First-principles data

When an ultrathin sheet of SeSi2 (No. 63) (1 ML) is calculated with r2SCAN meta-GGA (remark: doubtful: it includes the strain energy of another functional's geometry), the heat of formation is -0.2 eV per atom.